First-principles data

rhombohedral ordered Hf<sub>0.4</sub>Zr<sub>0.4</sub>Ti<sub>0.2</sub>N (R-3m), +1% biaxial strain parallel to (0001)
functional: DFT (PBEsol)
density of states within about 0.2 eV of the Fermi level: 0.374 states/eV per atom
energy relative to the unstrained cell: 3.272 meV/atom
mean in-plane stress, positive in tension: 4.665 GPa

tetragonal Hf1 N2 Ta1 (P4/mmm)
functional: DFT (PBE)
density of states within about 0.2 eV of the Fermi level: 0.393 states/eV per atom
mean Fermi velocity: 9.399 10⁵ m/s